Computed values

Mo2WVS6Se2 (#1) / rVV10 / K_0 55 GPa
Au2PtHf (#123) / SevenNet-0 (machine-learned potential) / elastic constant C44 19.09 GPa / Poisson's ratio (Voigt–Reuss–Hill average) 0.424 / v_L (polycrystal) 3.557 km/s / transverse acoustic velocity v_T in polycrystalline form 1.293 km/s / θ_D^el 168.2 K
SnGe2S5Te (#1), at the lattice parameters of Hf2SnS5Te / r²SCAN+D3(BJ) / mean NN distance 2.499 angstrom / average distance from the Ge site to its 5 nearest neighbors 2.485 angstrom
ZrAg3KSe4 (#215), +1.6% [110] uniaxial strain / HISS / atomic volume 30.8 Å3/atom